Calculated properties

crystal & space group & system & method & result \\
\hline
LaYV2O8 & I-4 & -1% biaxial strain in the (100) plane & r²SCAN & lowest Γ-point phonon frequency excluding acoustic modes (imaginary reported as negative) 117.0 cm⁻¹; mean clamped-ion dielectric constant 4.584; static refractive index n(0) averaged over directions 2.141 \\
orthorhombic RbNa$_2$P & Pmmn & cell parameters taken from CsNa$_2$P & PBEsol & lowest Γ-point phonon frequency excluding acoustic modes (imaginary reported as negative) 45.56 cm⁻¹ \\
monoclinic Pb$_2$Ge$_3$C & Cm & at 4 gigapascals & r²SCAN & lowest Γ-point phonon frequency excluding acoustic modes (imaginary reported as negative) 38.19 cm⁻¹ \\
rhombohedral Na$_2$SnGeI$_6$ & R3 & - & PBEsol & lowest Γ-point phonon frequency excluding acoustic modes (imaginary reported as negative) 34.35 cm⁻¹ \\
anti-CdI2-type ditantalum carbide & - & - & PBEsol & lowest Γ-point phonon frequency excluding acoustic modes (imaginary reported as negative) 129.3 cm⁻¹ \\
rhombohedral CdSnSSe & R$\bar{3}$m & - & PET-MAD-S 1.6 (machine-learned potential) & lowest Γ-point phonon frequency excluding acoustic modes (imaginary reported as negative) 39.82 cm⁻¹ \\
tetragonal WMo$_8$ & I4/mmm & +3.6% biaxial (100) strain at constant perpendicular cell length & r²SCAN & lowest Γ-point phonon frequency excluding acoustic modes (imaginary reported as negative) 107.2 cm⁻¹ \\
TiV2 & Cmmm & - & r²SCAN & lowest Γ-point phonon frequency excluding acoustic modes (imaginary reported as negative) 95.27 cm⁻¹ \\